At the HSE06-D3(BJ)//r2SCAN+rVV10 level, the reaction Ni(N2H4)2* + 2 Cl* → Ni vacancy + NiCl2(N2H4)2(g) at a top Ni atom (originally bonded to 5 Cl) on (10-14) surface of NiCl2 (1.44 nm² cell) (remark: not checked against measurements; another spin state is close in energy) shows an etch product desorption energy of 3.73 eV. According to transition-state theory on r2SCAN+rVV10, tricarbonyl(trimethylenemethane)ruthenium adsorbed on a full inhibitor layer of pentanenitrile (bound by BuCN → C5H8N* + ½ H2; 2.5 per nm²) on Ru(0001) (clean surface) (1.57 nm² cell, gas at 10 Pa) (remark: not checked against measurements; with estimated vibrations) has a log10 of the equilibrium site occupancy (fraction of sites) by the intact molecule at 250 °C, neglecting reactions of -7.5. At the r2SCAN+rVV10 level, the reaction HF(g) → HF(surface, split or whole) on HF/m-HfO2(-111) at a coverage of 10.7 HF per nm², starting from the clean surface (1.31 nm² cell) (remark: not checked against measurements; a rebuilt layer, which a real surface needn't reach) shows an average reaction energy from zero to this coverage of -1.53 eV and an avg. reaction energy, initial coverage 6.9 nm⁻², final coverage as stated of -0.86 eV. According to r2SCAN on r2SCAN+rVV10 geometries, a Cl atom (in ClMoO2; bonded to Mo, and to Sn of the surface) of the adsorbed product of the step MoO2Cl2 → MoO2Cl* + Cl* on clean rutile SnO2(110) (coverage 0.78 per nm²) (remark: the product may have lower forms) has a Bader charge on Cl in the ground state of -0.53 e, a q_Bader(Cl) with the core hole (hole charge included) of 0.08 e and a Bader electrons gained by the adsorbate upon core-hole creation (overestimates the charge transfer) of 0.33. According to ωB97X-D3(BJ), gaseous Ti(GeH3)Cl3⁺ (doublet, rearranged, cation of: trichloro(germyl)titanium) has a Hirshfeld charge of the titanium atom of 0.63 e, a least positive Hirshfeld charge at a single Cl center of -0.07 e, a highest Hirshfeld charge on any Cl atom of 0.03 e, a Ti Hirshfeld spin population of 0.98, a minimum Cl atomic spin population (Hirshfeld) of -0.01 and a highest Cl Hirshfeld spin population of 0.02. According to DFT-LDA, polar orthorhombic (Pca21) ZrO2 with Y on 6.25% of the cation sites, Si on 3.12% of the cation sites and compensating vacancies on 1.56% of the O sites (stress-free, one quasi-random Zr29Y2SiO63 cell) (remark: not checked against measurements) has a lattice constant a of 5.207 angstrom, a cell length b of 5.031 angstrom and a unit-cell parameter c of 5.053 angstrom. At the r2SCAN+rVV10//rev-vdW-DF2 level, Al(CH3CH(CH2)CH3)3 adsorbed on Al-terminated θ-CuAl2(001) precovered with 1.6 acac per nm² (1.83 nm² cell, acac: acetylacetonate) (remark: the same calculation in rev-vdW-DF2 missed its lab check on clean surfaces; an adsorbed state may be short-lived) shows a change in E_ads with respect to the pristine surface (positive = less strongly bound) of 0.17 eV. At the r2SCAN+rVV10 level, single Co atom on bicrystalline freestanding monolayer h-BN, 21.8° tilt boundary, 5-7 ring structure with N-N bonds (remark: not checked against measurements; the highest hop lies on one face, not in the crossing) shows a penetration barrier from above, relative to the landing site of 1.28 eV and a through-sheet diffusion barrier from below, starting at the landing site of 2.11 eV. According to scalar-relativistic LDA, an isolated pair of neutral Be and V atoms (lowest electronic state found, relative to the separate atoms) (remark: not checked against measurements) has an interaction energy at a separation of 1.3 Å of 4.575 eV, an interaction energy at a separation of 1.4 Å of 3.029 eV, an interaction energy at a separation of 1.5 Å of 1.794 eV, an interaction energy at a separation of 1.6 Å of 0.712 eV, an interaction energy at a separation of 1.8 Å of -0.680 eV and an interaction energy at a separation of 2 Å of -1.307 eV. At the r2SCAN+rVV10//rev-vdW-DF2 level, the loss of one Cl atom from adsorbed SiH3Cl to the Ni/Si-terminated NiSi(111) surface, leaving SiH3* and Cl* (remark: the same calculation in rev-vdW-DF2 missed its lab check; a lower path, on which other bonds change too, may exist) shows a forward activation barrier from the adsorbed reactant of 0.44 eV and a transition-state energy referenced to the vapor-phase reactant of 0.08 eV. At the CCSD(T)//ωB97X-D3(BJ) level, the gas-phase dissociative ionization e⁻ + AlEtCl2 → AlEtCl + Cl⁺ + 2 e⁻ (remark: not checked against measurements) shows a thermochemical threshold at 0 K of 18.01 eV. According to rev-vdW-DF2, Rh(CH2CHCHCH)Cp adsorbed on Rh(111) has a shortest Rh(adsorbate)–Rh(surface) bond length of 2.59 angstrom, a shortest C–Rh bond length between adsorbate and surface of 2.13 angstrom, a longest Rh–C bond in the adsorbed species of 2.27 angstrom and a r_max(C–C), adsorbate-internal bonds of 1.47 angstrom. At the HSE06 ΔSCF on r2SCAN+rVV10 geometries level, an N atom (in C9H24HfN3; bonded to 2 C and Hf; one of 3 alike) of the adsorbed product of the step Si-H* + Hf(NEtMe)4 → Si-Hf(NEtMe)3* + HNEtMe on hydrogen-passivated Si(100)-2×1 surface with a single H on every dimer atom (coverage 0.85 per nm²) (remark: not checked against measurements; the product may have lower forms) shows a N 1s core-level shift relative to N bonded to 2 C and one Hf in gas-phase Hf(NEtMe)4 of -0.05 eV. At the HISS level, an O vacancy holding two H in amorphous InGaZnO4 (cooled at 3 K/ps) (remark: a learned potential made the glass; not checked against measurements; in r2SCAN it would probably ionise first at some sites) shows a standard deviation over sites of the lowest single-hop migration barrier for H moving between metal atoms, charge state 0 of 0.39 eV, an RMS deviation from the site average of the lowest one-jump barrier in charge state 0, from two M–H to one M–H and one OH (M = metal) of 0.52 eV and a site-to-site SD of min. single-hop barrier (2 metal-bound H → H2, charge 0) of 0.17 eV. At the RPBE at r2SCAN's lattice level, P on In's site in zinc-blende InP (space group F-43m) (charge +2, Td symmetry, local vibrational mode: the highest of 2 found about its light atoms, 3-fold degenerate) (remark: further local modes may be missing) shows a harmonic wavenumber for a supercell of 64 lattice sites with single-k-point sampling of 383 1/cm. According to LAK on r2SCAN geometries, a Zn atom (bonded to 4 O; 2.92 Å from the defect) at an O vacancy holding two H (charge +2; as one H on metal and a hydroxyl; the missing O was bonded to 2 Ga and 2 Zn; nearest metals Ga at 1.8 Å, Zn at 2.2 Å, Ga at 2.3 Å, Zn at 2.5 Å and Ga at 3.2 Å) in amorphous Ga-Zn oxide (Ga:Zn = 5:1) (remark: such values missed their lab check; a learned potential made the glass) has a ⁶⁷Zn quadrupole coupling constant (C_Q) of 14.5 MHz.